DFT results

## Al2TiO5 (Cc)
HSE06 results
calculated Eg^dir: 5.05 eV